Within EAM (force field), FeCo4 (C2/m) is found to have a G_H of 52.44 GPa and a modulus of elasticity (Hill average) of 142.3 GPa.

Within non-SCC DFTB+LJ (tight binding), the (110) surface of cubic diamond (C) (13.8 Å slab, dangling bonds saturated with H) is found to have a computed direct band gap of 7.842 eV. Measurements on bulk C (diamond, Fd-3m) find a smallest direct gap of 7.3 eV (298 K).

Within PW91, the (0001) surface of Pb3Sn (P63/mmc, no. 194) (11.3-Å-thick slab) is found to have a workfunction of 3.93 eV.

Within DFT (PBEsol), the (11-20) surface of InScO3 (R3c, no. 161) (8.1-Å-thick slab) is found to have an electron affinity (EA) of 4.53 eV.